Calculated properties

According to r²SCAN, Ce3O5F2 [R-3m] (treated as non-magnetic) has a formation energy of -3.8 eV/atom.

According to r²SCAN+rVV10, Au3Gd3Sb4 [I-43d] has a formation energy of -0.9 eV/atom.